DFT results

* triclinic NbTa3O6 in P-1, temperature: 300, grain: 50: DFT (r2SCAN) lattice thermal conductivity along the most conductive direction at room temperature (BTE, r2SCAN) 14.16 W/mK, direction-averaged phonon thermal conductivity of the isotopically pure crystal at room temperature from the Boltzmann transport equation with r2SCAN 13.54 W/mK, relative weight of four-phonon processes in the scattering of heat-conducting phonons at room temperature (r2SCAN Boltzmann transport) 1.6 %, Λ50 at room temperature (phonon BTE, r2SCAN) 136.2 nm, lattice thermal conductivity along the a axis at room temperature from the Boltzmann transport equation with r2SCAN 12.95 W/mK, lattice thermal conductivity along the b axis at room temperature (BTE, r2SCAN) 13.68 W/mK
* cubic Ir2As in Fm-3m, (110)-oriented surface: DFT (r2SCAN) surface formation energy 1.8 J/m²
* cubic Nb4Ga4Sr7BaO24 in P-43m: PBE0 calculated bandgap energy 5.7 eV
* monoclinic PtOsRe8 in P21/m: DFT (r2SCAN) volume per atom 15 Å³/atom
* monoclinic FeLaGe2O7 in P21/c, (10-2)-oriented surface: r2SCAN+U surface formation energy 1.0 J/m²
* hexagonal SnGeTe2 in P63mc: Boltzmann equation in r2SCAN+rVV10 wave-like tunneling fraction of the lattice thermal conductivity at room temperature from the Boltzmann transport equation with r2SCAN 1.82 %, max/min LTC anisotropy at room temperature (DFT-r2SCAN + BTE) 6.62, lattice contribution to the thermal conductivity along the least conducting axis at room temperature, calculated by solving the BTE with the r²SCAN functional 0.67 W/mK, r2SCAN BTE mode-averaged phonon linewidth normalized by frequency at room temperature 1.57 %, Tr(κL)/3 at room temperature from DFT (r2SCAN) and the Boltzmann transport equation 3.16 W/mK
* orthorhombic GaLuRbCsO4 in Pca21: r2SCANh calculated minimum vertical gap between the valence and conduction bands 4.78 eV, calculated density 5.70 g/cm3, energy relative to the most stable decomposition products 45 meV/atom
* MgAlON in I41md: r2SCANh net magnetization 0.0 μB/atom
* double perovskite GaAgCs2Br6 in Fm-3m, (211)-oriented surface: r2SCAN+rVV10 surface formation energy 0.3 J/m²
* tetragonal AlBeMgAgTe4 in I-4: hybrid DFT (HSE06) net magnetization 0.0 μB/atom
* rhombohedral BaTl2Te2 in R-3m, (0001)-oriented surface: r2SCAN+rVV10 ionization potential (IP) 4.0 eV
* monoclinic InBeKSiS4 in C2: r2SCAN with independent particles and HSE06's gap Vd 10.8, spread of the absorption onset energy E_onset between polarisations 0.11 eV, independent-particle electronic dielectric constant 4.92, maximum theoretical power conversion efficiency (PCE) of a solar absorber layer 500 nm thick 3.0 %, absorption coefficient at 589 nm 0.00 per μm
* orthorhombic BiAc2O2 in Cmcm: r2SCAN+rVV10 calculated density 8.97 g/cm3, cohesive energy 6.08 eV atom⁻¹, DOS at the Fermi level 0.039 per eV per atom
* monoclinic CmVO4 in P21/c, temperature: 300: Boltzmann equation in r2SCAN+U mean phonon Γ/ω (r2SCAN+U, 300 K) 3.3 %, coherence fraction κC/κL at room temperature (r2SCAN+U, BTE) 18.91 %
* tetragonal BiPbTeI3 in P-4m2: r2SCAN+rVV10 volume per atom 41 Å³/atom
* Cu2MgO4 in Pca21: DFT (r2SCAN) calculated density 5.10 g/cm3, energy relative to the most stable decomposition products -11 meV/atom, cohesive energy 4.29 eV atom⁻¹
* monoclinic NaNO in C2/m: r2SCAN+rVV10 net magnetization 0.0 μB/atom
* monoclinic Ag2Ge2Sb2Se5S in Pc: DFT (r2SCAN) calculated density 5.62 g/cm3
* CaHf3B8 in P6/mmm, (30-31) surface: DFT (r2SCAN) surface formation energy 2.8 J/m²
* tetragonal Al14Zn3Ta2Ge in P4/nmm: DFT (r2SCAN) E_f -0.1 eV atom⁻¹
* monoclinic HfCu2Te3 in C2/m, temperature: 300: r2SCAN+rVV10 lattice thermal conductivity along [001] at room temperature obtained by solving the BTE with r2SCAN force constants 1.99 W/mK
* PbB2O3F2 in P31m: rev-vdW-DF2 volume per atom 11 Å³/atom
* rhombohedral Mo3Y2O12 in R-3c, window: 120 400: DFT (r2SCAN) (remark: with a line 66% as strong at 318 cm⁻¹) phonon frequency ω of the strongest Raman-active mode with 120 < ω < 400 cm⁻¹ 354 1/cm
* CuCdAlTe3 in Cm: HSE06 with spin-orbit coupling where it matters, over all directions CBM effective mass 0.15 mₑ